First-principles data

Compound  System  Functional  Remark  Vertical CTL (0 → +1) referenced to the VBM of a-Si₃N₄ [eV]  Reorganisation energy released in charge state +1 after vertical charge transition from 0 [eV]  Configuration-coordinate difference ΔQ between the +1 and 0 charge states [amu^½ Å]
N vacancy near the interface, SiO₂ on Si₃N₄  1.1 Å into the amorphous SiO2 from interface 1, at a site bonded to 3 Si  hybrid DFT (HSE06)  one site in one model; the defect moves or rebonds away from this site; its rebonding leaves an atom further out short of a bond; not converged with the cell's size; this method missed its lab check  0.46  1.53  3.1